Calculations on Cl at the Σ3 (111)[1-10] symmetric tilt grain boundary (coherent twin) in fcc Rh (1.33 solute atoms per nm²) with RPBE (remark: the same calculation in r2SCAN missed its lab check) yield a minimum segregation energy over all sites, relative to the most stable bulk Rh site (negative if bound) of -0.10 eV.
Calculations on H diffusion along the coincidence-site-lattice interface between Rh(111) and N-terminated WC-structured TaN(0001) (coincidence-site match of 16:13 surface cells, θ = 13.9°, TaN strain 1.5%, 1.5%) with PBEsol (remark: the same calculation in r2SCAN missed its lab check; an idealized interface) yield a segregation energy relative to the most stable site in bulk Rh (negative = favourable) of -0.04 eV.